Calculated properties

Compound; Symmetry; System; Theory; Result
VNa3S4; P-421c, tetragonal; ion: Na, by: vacancy; the learned potential PET-MAD (on structures that it relaxed and DFT didn't); "Na vacancy migration barrier from a machine-learned potential 0.06 eV; activation energy for sodium migration in all three dimensions by the vacancy mechanism, from a machine-learned interatomic potential 0.30 eV"
AgNa3S2; Ibam, orthorhombic; ion: Na, by: vacancy; the learned potential PET-MAD (on structures that it relaxed and DFT didn't); "Na vacancy migration barrier from a machine-learned potential 0.26 eV; activation energy for sodium migration in all three dimensions by the vacancy mechanism, from a machine-learned interatomic potential 0.46 eV"
BeNa2F4; Fddd, orthorhombic; ion: Na, by: vacancy; the learned potential PET-MAD (on structures that it relaxed and DFT didn't); "Na vacancy migration barrier from a machine-learned potential 0.20 eV; activation energy for sodium migration in all three dimensions by the vacancy mechanism, from a machine-learned interatomic potential 0.83 eV"
LaBaNa3O4; Cm, monoclinic; ion: Na, by: vacancy; the learned potential PET-MAD (on structures that it relaxed and DFT didn't); "Na vacancy migration barrier from a machine-learned potential 0.33 eV; activation energy for sodium migration in all three dimensions by the vacancy mechanism, from a machine-learned interatomic potential 3.98 eV"
NaGaF4; Cmcm; ion: Na, by: vacancy; the learned potential PET-MAD (on structures that it relaxed and DFT didn't); Na vacancy migration barrier from a machine-learned potential 0.51 eV